formula  symmetry  system  functional  remark  result
MoSi$_{2}$Ti$_{2}$  P4/mbm, No. 127  using the V$_{2}$MoSi$_{2}$ cell parameters  DFT-HSE06  -  density of states within about 0.2 eV of the Fermi level 0.273 states/eV per atom
V6ON5  I4/mmm  -  DFT-r2SCAN  doubtful  formation energy -0.96 eV/atom
C$_{3}$Mo$_{2}$Ti$_{2}$  R3m, No. 160  using the Ti$_{2}$Cr$_{2}$C$_{3}$ cell parameters  DFT-PBEsol  -  mean distance to the nearest neighbour 2.035 Å; mean distance from the Mo site to its first shell of neighbours 2.073 Å
La2Ni4ZnGa3  P-4m2  +2.4% uniaxial strain along [110]  DFT-PBEsol  doubtful  energy relative to the unstrained cell 0.101 meV/atom